{"compound": "Au6Cu2Zn", "space_group": "#69", "method": "optB88-vdW", "volume [Å³ per atom]": 16.3}
{"compound": "LaO4SrV", "space_group": "#65", "method": "SevenNet-0 (machine-learned potential)", "volume [Å³ per atom]": 14.0}
{"compound": "AlCaCuS3", "space_group": "#63", "method": "r2SCAN", "volume [Å³ per atom]": 17.7}
{"compound": "CN2OSe2", "space_group": "#19", "method": "PET-OMat-S+D3(BJ) (machine-learned potential)", "remark": "doubtful: it relaxed to a cell whose proportions differ from the given one's by over 8%", "volume [Å³ per atom]": 17.9}